* BaNd2MnSeS4 (C2/m): r2SCAN meta-GGA crystallographic density Dx 5.17 g cm⁻³, energy above the convex hull of competing phases 22 meV per atom